Q: What does r2SCAN give for the (11-20) surface of NiAuSn2 in P-3m1 (6.3 Å film)?
A: The electronic density of states near the Fermi level (within about 0.2 eV) is 0.544 states/eV per atom.

Task: estimate the PBEsol result for a neutral native gold interstitial (Au_i) in SrAu2O4 in I41/a, tetragonal (28-atom cell, chemical potentials of the pure elements).
Answer: defect formation enthalpy ΔH_f 4.90 eV

Q: What does HSE06@PBE give for KAg2SbTe4 in I-42m (remark: doubtful: the step to a band edge, which was taken from another method's bands, may not hold here)?
A: The theoretical bandgap is 0.85 eV.

Q: What does r2SCAN give for LiScO2 in P41212?
A: The theoretical bandgap is 4.84 eV.

Task: estimate the PBEsol result for the MoRu(11-20) surface in P-6m2, hexagonal (9.6 Å thick).
Answer: electronic density of states near the Fermi level (within about 0.2 eV) 0.998 states/eV per atom

Q: What does r2SCAN give for the Mg2SSe(11-20) surface in R3m, rhombohedral (4.1 Å thick)?
A: The conduction band minimum below the vacuum level is 2.98 eV.

Q: What does PET-OMat-S (machine-learned potential) give for Pt4Bi7Sb in R3, rhombohedral?
A: The volume per atom is 26.2 Å3/atom.

Task: estimate the r2SCAN result for the wurtzite cadmium selenide(10-10) surface in P63mc, hexagonal (3.8 Å thick).
Answer: average nearest-neighbor distance 2.578 Å, film thickness t from the outermost nuclear positions 1.859 Å and min. internuclear distance 2.578 Å

Task: estimate the PBEsol result for the neutral xenon interstitial (Xe_i) in HfWO5 in Pmc21, orthorhombic (28-atom cell, chemical potentials of the pure elements).
Answer: defect formation enthalpy ΔH_f 0.72 eV

Q: What does HSE06 give for a substitutional germanium impurity at the aluminum site (Ge_Al) (site 1 of 2) in rhombohedral aluminum carbide (1 in every 16 substituted) (remark: doubtful)?
A: The cell spin magnetic moment is 0.000 μB and the largest local magnetic moment (spin contribution) is 0.000 μB.

Q: What does r2SCAN give for BAlIn2Sb2As2 in Amm2, orthorhombic?
A: The electronic density of states near the Fermi level (within about 0.4 eV) is 0.073 states/eV per atom and the formation energy referenced to the Amm2 phases of BAl3Sb2As2 and BIn3Sb2As2 is -1.445 meV/atom.

Task: estimate the PBEsol result for the CuZn(11-20) surface in R-3m, rhombohedral (5.2 Å thick).
Answer: electronic density of states near the Fermi level (within about 0.2 eV) 0.333 states/eV per atom

Q: What does PBE give for the (110) surface of chalcopyrite CuInSe2 in I-42d (6.2 Å film)?
A: The E_surf is 0.30 J/m².

Task: estimate the r2SCAN result for InB2AlP4 in Amm2.
Answer: E_form -0.17 eV atom⁻¹

Q: What does PBEsol give for W6C5 in C2/m?
A: The min. internuclear distance is 2.119 Å.

Q: What does GFN1-xTB (tight binding) give for SnSi2Ge3 in P3m1, trigonal?
A: The c44 is 26.58 GPa.

Q: What does HSE06@PBE give for tetragonal lithium indium oxide?
A: The theoretical minimum direct band gap is 3.781 eV.

Q: What does vdW-DF-cx give for the B2 HfRu(110) surface (11.3 Å thick)?
A: The work function Φ is 4.07 eV.

Task: estimate the PBEsol result for CdZrSb2 in P3m1, trigonal.
Answer: bulk modulus 44 GPa

Task: estimate the HSE06@PBE result for a neutral oxygen monovacancy (V_O) in PbFCl-type zirconium oxysulfide (24-atom supercell).
Answer: theoretical largest energy gap near the Fermi level 1.614 eV and theoretical highest occupied to lowest unoccupied eigenvalue gap 1.614 eV

Q: What does r2SCAN give for a neutral Ge-on-In antisite in a sheet of GeIn2Te4 (28-atom cell, from the pure elements)?
A: The defect formation enthalpy ΔH_f is 0.92 eV.

Task: estimate the r2SCAN+D3(BJ) result for TiRuO4 in Cmmm (remark: doubtful).
Answer: volume per atom 10.5 Å3/atom

Q: What does RPBE give for a thin (11-20)-oriented layer of Ga2AlP2Sb (~8 Å thick, indexed on the ordered crystal's axes, outermost Sb replaced by Bi)?
A: The theoretical bandgap is 0.91 eV.

In experiments on bulk GaS (P63/mmc), the smallest direct gap is 2.8 eV (298 K, approximate one-photon absorption edge).
Q: What does HSE06@PBE give for a freestanding sheet of gallium(II) sulfide (GaS) in P-6m2, hexagonal (4L)?
A: The theoretical minimum direct band gap is 2.613 eV.